First-principles data

anatase TiO2 with 3 V for Ti and 1 Li for Ti in 16 formula units, lowest arrangement found, stress-free, space group P1, the ideal anatase cell's axes a ≤ b by PBEsol on r2SCAN+rVV10 geometries (remark: this method missed its lab check) => optical dielectric constant along the a axis 6.77, b-axis optical permittivity 6.58, high-frequency dielectric constant along c 6.23
SrTiO3/SrZrO3 superlattice (perovskite structure, (001) orientation), 1/3 cation-layer sequence, fully relaxed, Pc symmetry, pseudocubic axes ordered a ≤ b by PBEsol on r2SCAN+rVV10 geometries (remark: this method missed its lab check) => optical dielectric constant along the a axis 4.80, b-axis optical permittivity 4.80, high-frequency dielectric constant along c 4.89